Crystal & Space group & Case & experiment & Functional & Remark & Result \\
\hline
trigonal InGaPAs & P3m1, no. 156 & (112̄0) facet, 8.1-Å-thick slab & - & HSEsol & - & calculated band gap 2.1 eV \\
triclinic Sb₄SeTe₅ & P1̄, no. 2 & - & - & HSE06@PBE & doubtful: the step to a band edge, which was taken from another method's bands, may not hold here & calculated gap between filled and empty levels 0.000 eV \\
triclinic AlInGaAs₃ & P1, no. 1 & - & - & HSE06+D3(BJ) & - & calculated band gap 1.5 eV \\
rock salt lead(II) telluride & Fm3̄m, no. 225 & (001) facet, 16.4-Å-thick slab & - & r2SCAN+rVV10 & doubtful: it includes the strain energy of another functional's geometry & surface energy 0.3 J/m2 \\
trigonal CsSbP₂O₈ & P3̄, no. 147 & neutral P vacancy, 36 atoms per supercell, pure elements as reference & - & PBEsol+D3 & doubtful: it includes the strain energy of another functional's geometry & defect formation energy 10.1 eV \\
dolerophanite (Cu₂SO₅) & - & - & formation enthalpy = -223.8 kcal/mol (single crystal, 298 K) & MACE-MPA-0 (machine-learned potential) & - & energy of formation -1.1 eV/atom \\
tetragonal MoCoNiCu & I4̄m2, no. 119 & (100) facet, 3.6-Å-thick slab & - & AM05 & - & work function 4.1 eV \\
tetragonal SiS2 & I-42d & (110) surface, 11.7 Å film & - & HSEsol & - & electron affinity 4.1 eV \\